actinium dihydride (Fm-3m) was studied in PBEsol, where its density of states within about 0.2 eV of the Fermi level equals 0.300 states/eV per atom and its mean Fermi velocity equals 5.697 10⁵ m/s.